optB88-vdW gives a neutral In vacancy in CoIn2O4 (space group Fd-3m) (28-atom cell, from the pure elements) (remark: doubtful: it includes the strain energy of another functional's geometry) an E_form of 3.13 eV. r²SCAN+rVV10 gives a neutral O vacancy (site 2 of 4) in Li3AlGa2O6 (space group Cm) (36-atom cell, from the pure elements) an E_form of 3.44 eV. PET-OMAD-S+D3(BJ) (machine-learned potential) gives a neutral Ga-on-In antisite (site 4 of 5) in In5GaSe6 (space group P3m1) (36-atom cell, from the pure elements) an E_form of -0.12 eV. DFT (PBEsol) gives the neutral point defect V(Mn) (site 2 of 2) in YMn2Si (space group R3m, no. 160) (vs. pure elements, 32 atoms/cell) an E_form of 2.04 eV.